Calculated properties

[r2SCAN meta-GGA] BaLa2CoS5 [I4/mcm] (remark: without LO-TO splitting): highest zone-center phonon frequency = 374 cm-1
[HSE06 + SOC] LaInSe2 [Amm2], electrons: Seebeck coefficient at 600 K (doping 1e+18 per cm³) = -62 μV/K, Seebeck coefficient at 600 K (doping 1e+19 per cm³) = -346 μV/K, Seebeck coefficient at 600 K (doping 1e+20 per cm³) = -200 μV/K, Seebeck coefficient at 600 K (doping 1e+21 per cm³) = -63 μV/K
[HSE06 hybrid DFT] Ge4SeS3 [P-1], Se 3d5/2 core level: binding energy from the valence band top = 53.04 eV
[r2SCAN meta-GGA] Lu2O3 [R-3c], at 600 K: frequency below which heat is carried in 100 nm grains (50%) = 70 cm-1, frequency below which heat is carried in 100 nm grains (90%) = 163 cm-1
[r2SCAN+U+rVV10] VCsI3 [P63/mmc] (remark: without LO-TO splitting): highest zone-center phonon frequency = 209 cm-1
[HSE06 + SOC] LaInTe2 [Amm2], electrons: highest power factor over relaxation time (with a coefficient of at least 100 microvolt per K, 900 K) = 57 ×10¹⁰ W/(m K² s)
[r2SCAN meta-GGA] Sc2P3N7 [P-421m], calculated at 600 K: lattice thermal conductivity within one 100 nm grain (a) = 4.0 W/(m K), lattice thermal conductivity within one 100 nm grain (b) = 4.0 W/(m K), lattice thermal conductivity within one 100 nm grain (c) = 3.2 W/(m K)
[HSE06 hybrid DFT] TlTbSe2 [R-3m]: electronic permittivity = 7.26, refractive index = 2.69, birefringence = 0.124, reflectance below the gap = 0.210, electronic polarisability = 18.5 Å³ per formula unit
[r2SCAN + SOC] L12 ZrPt3 [Pm-3m], holes (remark: The undoped crystal's own electrons and holes change the coefficient by 10 μV/K or more up to 10²⁰ per cm³ at 300 K, up to 10²⁰ at 600 K and up to 10²⁰ at 900 K, and the second set's often at heavier doping and lower temperature too. Those values, of which some even have their sign reversed, hang on the overlap, and on giving electrons and holes the same relaxation time. HSE06 gives these bands no gap): Seebeck coefficient at 300 K (doping 1e+18 per cm³) = -12 μV/K, Seebeck coefficient at 300 K (doping 1e+19 per cm³) = -12 μV/K, Seebeck coefficient at 300 K (doping 1e+20 per cm³) = -8 μV/K, Seebeck coefficient at 300 K (doping 1e+21 per cm³) = 2 μV/K
[r2SCAN meta-GGA] Sn6V6Lu [P6/mmm] (remark: has imaginary modes): most imaginary phonon frequency = -17 cm-1, highest phonon frequency = 319 cm-1
[HSE06 + SOC] ZnSr2As2 [Cmc21], electron transport: highest power factor over relaxation time (with a coefficient of at least 100 microvolt per K, 300 K) = 1.5 ×10¹⁰ W/(m K² s), highest power factor over relaxation time (with a coefficient of at least 100 microvolt per K, 600 K) = 9.4 ×10¹⁰ W/(m K² s), highest power factor over relaxation time (with a coefficient of at least 100 microvolt per K, 900 K) = 19 ×10¹⁰ W/(m K² s)
[r2SCAN meta-GGA] Rb2H3PO8Se [Pc]: electronic permittivity = 2.30, ionic permittivity = 3.43, refractive index = 1.52, birefringence = 0.048, reflectance below the gap = 0.042, electronic polarisability = 15.9 Å³ per formula unit
[r2SCAN meta-GGA] SrBOF3 [P21/c], calculated at 600 K: median free path (heat carriers) = 1.1 nm, median speed (heat carriers) = 2.2 km/s, median lifetime (heat carriers) = 0.58 ps
[r2SCAN+rVV10] Cd3Zn2TeSe4 [Imm2]: mean on site force constant (Cd) = 91 N/m, mean on site force constant (Zn) = 88 N/m, mean on site force constant (Te) = 119 N/m, mean on site force constant (Se) = 124 N/m
[r2SCAN + SOC] Tl2TiO3 [Pnma], electrons: Seebeck coefficient at 600 K (doping 1e+18 per cm³) = -498 μV/K, Seebeck coefficient at 600 K (doping 1e+19 per cm³) = -304 μV/K, Seebeck coefficient at 600 K (doping 1e+20 per cm³) = -146 μV/K, Seebeck coefficient at 600 K (doping 1e+21 per cm³) = -66 μV/K
[r2SCAN+U] FeMnF4 [Pnc2] (remark: has imaginary modes; without LO-TO splitting): highest zone-center phonon frequency = 483 cm-1